{"compound": "orthorhombic NaBF4", "system": "[010]–[001] shear strain: +3.6%", "method": "DFT (LDA)", "calculated minimum direct band gap [eV]": 8.633}